LDA gives Si2GeSn (No. 51) a unit-cell parameter a of 4.000 Å, a length of lattice vector b of 4.050 Å, a lattice parameter c of 11.50 Å, a density of 4.413 g cm⁻³, a mean nearest-neighbor separation of 2.436 Å and a minimum interatomic distance excluding H atoms of 2.382 Å.

r2SCAN gives InGaAsBi (R3m) a unit-cell parameter a of 4.403 Å, a lattice parameter c of 21.55 Å, a density of 6.447 g cm⁻³, a mean nearest-neighbor separation of 2.579 Å and a smallest interatomic separation of 2.459 Å.

LDA gives In_Ge in B20 RuGe (1 in 16) a unit-cell parameter a of 4.815 Å, a mean distance between the dopant and its 13 nearest neighbours of 2.811 Å and a ΔV/V (per-atom volumes) of 1.211 %.

PBEsol gives HfN (P63mc) a unit-cell parameter a of 3.456 Å, a lattice parameter c of 5.555 Å, a density of 11.12 g cm⁻³, a mean nearest-neighbor separation of 2.099 Å and a smallest interatomic separation of 2.099 Å. In the lab, HfN (cubic, Fm-3m) shows a density of 13.8 g/cm³ (298 K).

LDA predicts that NbSiC2 (No. 186) has a unit-cell parameter a of 3.162 Å and a lattice parameter c of 10.97 Å.

r2SCAN predicts that Nb_Mo in WMoO6 (No. 129) (1 in 4) has a unit-cell parameter a of 5.323 Å, a lattice parameter c of 8.041 Å, a mean distance between the dopant and its 5 nearest neighbours of 1.923 Å and a ΔV/V (per-atom volumes) of 1.100 %.

PBE gives Sr2TiSnO6 (P4/mmm) a unit-cell parameter a of 5.687 Å, a lattice parameter c of 4.042 Å, a density of 5.562 g cm⁻³, a mean nearest-neighbor separation of 2.155 Å and a mean separation ⟨d⟩ between tin and its 6 closest neighbors of 2.048 Å.

PBE gives HfSnO4 (No. 65) a unit-cell parameter a of 6.858 Å, a length of lattice vector b of 6.910 Å, a lattice parameter c of 3.228 Å, a density of 7.843 g cm⁻³, a mean nearest-neighbor separation of 2.096 Å and a smallest interatomic separation of 2.093 Å.

PBE+D3(BJ) predicts that molybdenum sulfoselenide (No. 6) has a unit-cell parameter a of 5.564 Å, a length of lattice vector b of 3.218 Å, a lattice parameter c of 6.473 Å, a density of 6.214 g cm⁻³, a mean nearest-neighbor separation of 2.440 Å and a conventional-cell β of 107.4 °.

PBE gives barium ferroniobate (No. 123) a unit-cell parameter a of 4.032 Å and a lattice parameter c of 8.415 Å.

PBE gives double perovskite Ba2ZnMoO6 a unit-cell parameter a of 8.180 Å. When it is measured, a = 8.103 Å.

PBEsol predicts that Zr_Hf in ZrSi2-type hafnium disilicide (25% Zr) has a unit-cell parameter a of 3.657 Å, a length of lattice vector b of 14.42 Å, a lattice parameter c of 3.641 Å, a mean distance between the dopant and its 10 nearest neighbours of 2.776 Å and a ΔV/V (per-atom volumes) of 0.618 %.

PBEsol gives Mn_Fe (14-fold site) in Fe6Al2C (No. 123) (1 in 24) a unit-cell parameter a of 3.757 Å, a lattice parameter c of 6.871 Å, a mean distance between the dopant and its 2 nearest neighbours of 1.886 Å and a ΔV/V (per-atom volumes) of 0.262 %.

r2SCAN predicts that Au_Pt in PtNiAl2 (No. 139) (1 in 8) has a unit-cell parameter a of 4.126 Å, a lattice parameter c of 12.53 Å, a mean distance between the dopant and its 14 nearest neighbours of 2.807 Å and a ΔV/V (per-atom volumes) of 0.761 %.

PBE predicts that a (001) film of CuNi3Sn2 (about 13 Å thick ({001} on the underlying tetragonal axes)) has a unit-cell parameter a of 3.609 Å, a length of lattice vector b of 3.879 Å, a mean nearest-neighbor separation of 2.545 Å and a thickness d from the bottommost to the topmost atom of 10.52 Å.

PBE gives a (100) film of ZrTiSi2 (about 8 Å thick (on the ordered crystal's own axes)) a unit-cell parameter a of 5.184 Å, a length of lattice vector b of 6.772 Å, a mean nearest-neighbor separation of 2.508 Å and a thickness d from the bottommost to the topmost atom of 5.758 Å.

PBEsol gives O_N in gallium mononitride (under -0.75% of biaxial strain in the (0001) plane, 1 in 18) a unit-cell parameter a of 3.159 Å, a lattice parameter c of 5.246 Å, a mean distance between the dopant and its 4 nearest neighbours of 2.010 Å and a ΔV/V (per-atom volumes) of 0.749 %.

PBE predicts that BiSbFe2O6 (No. 146) has a unit-cell parameter a of 5.616 Å and a lattice parameter c of 14.10 Å.

PBE gives CSi2 (Imm2) a unit-cell parameter a of 3.232 Å, a length of lattice vector b of 10.14 Å, a lattice parameter c of 4.807 Å, a density of 2.874 g cm⁻³, a mean nearest-neighbor separation of 1.989 Å and a smallest interatomic separation of 1.925 Å.

r2SCAN+D3(BJ) gives orthorhombic BiSbSe3 a unit-cell parameter a of 11.88 Å, a length of lattice vector b of 4.060 Å and a lattice parameter c of 11.56 Å.

PBE predicts that Li2Zn2GaSb (No. 6) has a unit-cell parameter a of 7.721 Å, a length of lattice vector b of 4.413 Å and a lattice parameter c of 9.837 Å.

PBE predicts that In3NAsSb (No. 1) has a unit-cell parameter a of 4.156 Å, a length of lattice vector b of 5.936 Å, a lattice parameter c of 7.307 Å, a density of 5.879 g cm⁻³, a mean nearest-neighbor separation of 2.398 Å and a mean separation ⟨d⟩ between nitrogen and its 4 closest neighbors of 2.267 Å.

PBE gives CuAu-ordered GaAlN2 a unit-cell parameter a of 3.168 Å and a lattice parameter c of 4.463 Å.

PBEsol predicts that Ni substituting for Cr (next to 4 Cr and 4 Si) in Cr3Si (Fm-3m) (1 in 24) (remark: doubtful) has a unit-cell parameter a of 5.639 Å, a mean distance between the dopant and its 8 nearest neighbours of 2.470 Å and a ΔV/V (per-atom volumes) of 0.012 %.